| compound | case | method | N↑ − N↓ in the atom's Voronoi cell [electrons] |
|---|---|---|---|
| c-Si | defect pair of H in an interstitial position and a substitutional Pd dopant, charge 0, spin 1/2, about C1 symmetry, nucleus: Si with 4 Si at 2.34 to 2.36 Å, 5.97 Å from the atom with the most spin | PBEsol on HSE06 geometries | 0.033 |